Q: What does HSE give for Mn on Ti's site in anatase TiO2 [I41/amd] (net spin 4 μB at charge -1 and 5 μB at charge -2) (remark: the host also self-traps holes; such energies were too low in their lab check)?
A: The vertical emission energy for recombination of a valence band hole with the defect in charge state -2 is 1.88 eV.

Q: What does r²SCAN give for Sc on Hf's site next to interstitial H in HfZrO4 [Pc] (net spin 0 μB at charge 0 and 1 μB at charge -1) (remark: one charge is never the lowest (negative U); one charge would lose its carrier to a band; the host also self-traps holes; such energies were too low in their lab check)?
A: The vertical emission energy for recombination of a valence band hole with the defect in charge state -1 is 3.51 eV.

Q: What does HSE give for a technetium substitutional on zirconium in monoclinic ZrO₂ (net spin 2 μB at charge -3 and 1 μB at charge -4, in a metastable form at charge -3) (remark: one charge is never the lowest (negative U); the host also self-traps holes; such energies were too low in their lab check)?
A: The vertical emission energy for recombination of a valence band hole with the defect in charge state -4 is 3.34 eV.

Q: What does HISS give for La on Al's site next to a vacancy of O in alpha-Al2O3 [R-3c] (net spin 1 μB at charge +3 and 0 μB at charge +2) (remark: such values missed their lab check)?
A: The vertical photoluminescence energy for electron capture at charge +3 is 6.94 eV and the vertical optical transition energy for hole ionization at q = +3 is 2.50 eV.